F5OTi2 [Imm2] was studied in r2SCAN, where its E_f equals -3.63 eV atom⁻¹.
Within WC, CNNb2V2 [P3m1] (remark: doubtful: it includes the strain energy of another functional's geometry) is found to have an E_f of -0.72 eV atom⁻¹.
Within r2SCAN, Al2Ga5Sb7 [I-4m2] is found to have an E_f of -0.24 eV atom⁻¹.
Within PBEsol, Hf2Pb3S7 [I4/mmm] is found to have an E_f of -0.89 eV atom⁻¹.
Pt6AgAuZn4 [I4/mmm] was studied in PBEsol, where its E_f equals -0.38 eV atom⁻¹.
Pt2Co3Si4 [P3m1] was studied in AM05 (remark: doubtful: it includes the strain energy of another functional's geometry), where its E_f equals -0.37 eV atom⁻¹.
BiO2SbSr2Te3 [Cm] was studied in r2SCAN+rVV10 (remark: doubtful: it includes the strain energy of another functional's geometry), where its E_f equals -1.55 eV atom⁻¹.
Within PET-OMat-S (machine-learned potential), Cr2InC [P63/mmc] is found to have an E_f of 0.00 eV atom⁻¹.